First-principles data

At the LAK on r²SCAN geometries level, Ge (Fd-3m) substitutionally doped with 1.4×10²¹ cm⁻³ Bi (3.12 at.%) (periodic array of neutral dopants, at the undoped r2SCAN lattice, no spin-orbit coupling, conduction band edge taken at L) (remark: not checked against measurements) shows a position of the Γ conduction-band minimum relative to Ec before doping of 0.032 eV, a doping-induced shift of the Γ valley relative to the conduction band edge of -0.024 eV, a Δ-valley energy at 0.81 Γ–X relative to the CBM (undoped) of 0.301 eV and a doping-induced shift of the conduction band valley at 0.81 of the way from Γ to X relative to the band edge of -0.019 eV.